Calculated properties

According to r²SCAN, Co₃Ge (Pm-3m) has a magnetization M of 1.2 Bohr magnetons per atom.
At the PBEsol level, Mo₂Si (P6₂22) shows a magnetization M of 0.0 Bohr magnetons per atom.
At the r²SCAN level, SnAl₃CsSb₂ (Ama2) shows a magnetization M of 0.0 Bohr magnetons per atom.
At the r2SCAN+rVV10 level, CuTcSc₂ (Fm-3m) shows a magnetization M of 0.0 Bohr magnetons per atom.